DFT results

According to r2SCAN, a Sc5 Se7(101) slab (C2/m) (Se-terminated, with Se, Se and Sc beneath) has a tensile surface stress averaged over directions of 1.3 N/m. At the HSE06 level, Br on the Se site (BrSe) in CdI2-type ZrSe2 (remark: further charges may be stable) shows a transition level above valence band (+1/0) of 0.96 eV and a transition level below conduction band (+1/0) of 0.00 eV. According to r2SCAN, an oxygen divacancy (VO–VO) in rutile SnO2 (remark: v_O–v_O(+4) may not be converged) has a binding energy (positive if they attract) (v_O(+2) + v_O(+2) → v_O–v_O(+4)) of -0.91 eV. According to r2SCAN+rVV10 with HSE06 band edges, Si on the Al site (SiAl) in Al1 K3 P2 (P-1) (atomic position 2i: 0.34, 0.61, 0.99) (remark: further charges may be stable) has a unpaired electrons (charge +1) of 0.00 and a unpaired electrons (charge 0) of 1. According to r2SCAN with HSE06 band edges, Ag on the Sc site (AgSc) in Ag1 S2 Sc1 (P-3m1) (remark: further charges may be stable) has a unpaired electrons (charge 0) of 2, a unpaired electrons (charge -1) of 1 and a unpaired electrons (charge -2) of 0.00. At the r2SCAN+U level, a 2H delafossite CuCrO2(10-11) slab (terminated by half a plane of Cr, with O beneath, from the bulk band edges) shows an electron affinity of 2.1 eV. At the r2SCAN with HSE06 band edges level, Al on Pb's site in PbTi2O6 (C2/m) shows a transition level above valence band (+3/-1) of 1.31 eV and a transition level below conduction band (+3/-1) of 0.92 eV. According to r2SCAN, an Al2 Mn1 Si1(10-11) slab (P6_3/mmc) (Al-terminated, with AlSi beneath) has a tensile surface stress averaged over directions of 1.4 N/m. At the r2SCAN level, a C1 N2 O2 Yb2(10-10) slab (P-3m1) (terminated by half a plane of CN2, with YbO beneath) shows a tensile surface stress averaged over directions of 0.0 N/m. At the r2SCAN level, the (150) surface of TlFe2S2 (Cmcm) (ending in S over TlFe2) shows a moment within spheres of topmost atoms (Fe) of 2.68 μB. At the r2SCAN+rVV10 with HSE06 band edges level, a Hf self-interstitial (Hf_i) in CdI2-type HfS2 (remark: further charges may be stable) shows a transition level above valence band (+4/+3) of 1.23 eV and a transition level below conduction band (+4/+3) of 0.63 eV. At the r2SCAN with HSE06 band edges level, As on the Al site (AsAl) in Al3 As4 In1 (P-43m) shows an emission width at 300 K (electron capture at charge +1) of 0.24 eV.